Calculated properties

## HoCr4Al8 (space group No. 139), (100)-oriented surface
the study of a molecule's splitting in DFT (r2SCAN, on a path from the gas that only a learned potential relaxed) results
remark: on the Al side of (100)
r2SCAN activation energy for H2 dissociation from the gas phase: 0 eV

## KZnAs (space group No. 129)
r²SCAN results
calculated minimum direct band gap: 0.38 eV